First-principles data

At the PBEsol level, HfTiNiRh5 (P4/mmm) shows a formation energy of -0.67 eV per atom.
At the r2SCAN level, LuAlO3 (P63/mmc) (remark: without LO-TO splitting) shows a highest zone-center phonon of 850 cm⁻¹.